First-principles data

DFT-PBE run on monoclinic HfZrTi₂Si₈ (Cm), +1% (001) biaxial strain, out-of-plane dimension fixed finished: mean nearest-neighbour (NN) spacing = 2.559 angstrom, minimum first-shell distance around Si = 2.422 angstrom, longest center-to-vertex distance in the Si coordination polyhedron = 2.821 angstrom
DFT-PBE run on Fe3Co2 (C2/m), +2% biaxial strain in the (010) plane, other dimensions held finished: mean nearest-neighbour (NN) spacing = 2.481 angstrom, minimum first-shell distance around Co = 2.480 angstrom, longest center-to-vertex distance in the Co coordination polyhedron = 2.509 angstrom
DFT-PBEsol run on triclinic Be₄La₂YScO₁₀ (P1), -3% [001] uniaxial strain, lateral dimensions fixed finished: mean nearest-neighbour (NN) spacing = 1.747 angstrom, minimum first-shell distance around O = 1.573 angstrom, longest center-to-vertex distance in the O coordination polyhedron = 1.681 angstrom
DFT-PBEsol run on tetragonal NbAs (I4₁md), same cell size and shape as NbP finished: mean nearest-neighbour (NN) spacing = 2.521 angstrom, average nearest-neighbor distance at the 6-coordinate As site = 2.522 angstrom
DFT (r2SCAN) run on monoclinic Ti₂SnO₆ (C2), +2% (001) biaxial strain, out-of-plane dimension fixed finished: mean nearest-neighbour (NN) spacing = 1.825 angstrom, minimum first-shell distance around O = 1.807 angstrom, longest center-to-vertex distance in the O coordination polyhedron = 1.943 angstrom
DFT-PBE run on cubic RhAl (Pm-3m), same cell size and shape as NiAl finished: mean nearest-neighbour (NN) spacing = 2.506 angstrom, average nearest-neighbor distance at the 8-coordinate Rh site = 2.506 angstrom
DFT (r2SCAN) run on orthorhombic Y₂AlSi₂ (Immm), +4.5% [010] uniaxial strain, lateral dimensions fixed finished: mean nearest-neighbour (NN) spacing = 2.735 angstrom, minimum first-shell distance around Al = 2.681 angstrom, longest center-to-vertex distance in the Al coordination polyhedron = 2.681 angstrom
DFT-PBEsol run on MoSeTe, two-dimensional crystal, in-plane strain: +0.75%, biaxial finished: mean nearest-neighbour (NN) spacing = 2.595 angstrom, distance between the outermost atomic planes = 3.903 angstrom, minimum first-shell distance around Mo = 2.497 angstrom, longest center-to-vertex distance in the Mo coordination polyhedron = 2.828 angstrom
DFT-PBE run on LuNbO4 (P-4m2), on the lattice of VNbO4 finished: mean nearest-neighbour (NN) spacing = 2.052 angstrom, average nearest-neighbor distance at the 4-coordinate Lu site = 2.113 angstrom
DFT (r2SCAN) run on RhIrO4 (Cmmm), +2.25% shear strain between [100] and [001] finished: mean nearest-neighbour (NN) spacing = 1.957 angstrom, minimum first-shell distance around O = 1.939 angstrom, longest center-to-vertex distance in the O coordination polyhedron = 2.004 angstrom
DFT (LDA) run on 24R-SiC, +2.4% shear deformation between [0001] and [1-100] finished: mean nearest-neighbour (NN) spacing = 1.873 angstrom, minimum first-shell distance around Si = 1.871 angstrom, longest center-to-vertex distance in the Si coordination polyhedron = 1.888 angstrom
DFT-PBE run on AgBP₂S₆, two-dimensional crystal, in-plane strain: +1.5%, biaxial finished: mean nearest-neighbour (NN) spacing = 2.054 angstrom, distance between the outermost atomic planes = 3.554 angstrom, minimum first-shell distance around P = 1.979 angstrom, longest center-to-vertex distance in the P coordination polyhedron = 2.205 angstrom
DFT-PBEsol run on monoclinic WMo₇Ir₅Pt₃ (Pm), +2% [001] uniaxial strain, lateral dimensions fixed finished: mean nearest-neighbour (NN) spacing = 2.705 angstrom, minimum first-shell distance around Mo = 2.659 angstrom, longest center-to-vertex distance in the Mo coordination polyhedron = 2.854 angstrom
DFT (r2SCAN) run on hexagonal ScTe (P6₃/mmc), +3% [11-20] uniaxial strain, lateral dimensions fixed finished: mean nearest-neighbour (NN) spacing = 2.941 angstrom, minimum first-shell distance around Sc = 2.920 angstrom, longest center-to-vertex distance in the Sc coordination polyhedron = 3.025 angstrom
DFT-PBE run on monoclinic YLaSi₂O₇ (C2), same cell size and shape as YLuSi₂O₇ finished: mean nearest-neighbour (NN) spacing = 1.737 angstrom, average nearest-neighbor distance at the 6-coordinate La site = 2.377 angstrom
DFT (LDA) run on monoclinic MnHg₂Te₃ (Cm), +4.5% shear deformation between [010] and [001] finished: mean nearest-neighbour (NN) spacing = 2.691 angstrom, minimum first-shell distance around Mn = 2.611 angstrom, longest center-to-vertex distance in the Mn coordination polyhedron = 2.669 angstrom
DFT-PBE run on trigonal SrGaSnH (P3m1), same cell size and shape as SrGaGeH finished: mean nearest-neighbour (NN) spacing = 2.127 angstrom, average nearest-neighbor distance at the 3-coordinate Sn site = 2.581 angstrom
DFT (LDA) run on tetragonal MgZrO₃ (P4mm) (remark: doubtful) finished: mean nearest-neighbour (NN) spacing = 2.004 angstrom, lattice constant a = 3.923 angstrom, average nearest-neighbor distance at the 5-coordinate Zr site = 2.019 angstrom
DFT-PBEsol run on rhombohedral NiPd (R-3m), same cell size and shape as NiFe finished: mean nearest-neighbour (NN) spacing = 2.391 angstrom, average nearest-neighbor distance at the 12-coordinate Pd site = 2.529 angstrom
DFT-PBEsol run on orthorhombic GaAl₂N₃ (Immm), +1.6% [100] uniaxial strain, lateral dimensions fixed finished: mean nearest-neighbour (NN) spacing = 2.041 angstrom, minimum first-shell distance around N = 2.035 angstrom, longest center-to-vertex distance in the N coordination polyhedron = 2.106 angstrom
DFT-PBE run on tetragonal Sr₃HfRuO₇ (I4mm), +1.6% (001) biaxial strain, out-of-plane dimension fixed finished: mean nearest-neighbour (NN) spacing = 2.176 angstrom, minimum first-shell distance around Sr = 2.446 angstrom, longest center-to-vertex distance in the Sr coordination polyhedron = 2.965 angstrom
DFT (r2SCAN) run on hexagonal La₂O₃, +1.6% (0001) biaxial strain, out-of-plane dimension fixed finished: mean nearest-neighbour (NN) spacing = 2.468 angstrom, minimum first-shell distance around La = 2.395 angstrom, longest center-to-vertex distance in the La coordination polyhedron = 2.759 angstrom
DFT-PBEsol run on monoclinic Ta₅TiC₆ (C2/m), +2.4% (001) biaxial strain, out-of-plane dimension fixed finished: mean nearest-neighbour (NN) spacing = 2.228 angstrom, minimum first-shell distance around Ti = 2.230 angstrom, longest center-to-vertex distance in the Ti coordination polyhedron = 2.257 angstrom
r2SCAN+D3(BJ) run on monoclinic PaOBr₃ (C2/m), +2.4% shear deformation between [100] and [010] finished: mean nearest-neighbour (NN) spacing = 2.525 angstrom, minimum first-shell distance around Pa = 2.181 angstrom, longest center-to-vertex distance in the Pa coordination polyhedron = 2.325 angstrom